First-principles data

Sc3Ru4Sn (Im-3m), (321)-oriented surface; DFT-r2SCAN; surface energy σ 2.15 J/m²